DFT results

| Compound | Space group | Case | Functional | Work function [eV] |
|---|---|---|---|---|
| (10-10)-oriented Ti6Bi2P surface | P-62m | d_slab = 12.5 Å | AM05 | 3.5 |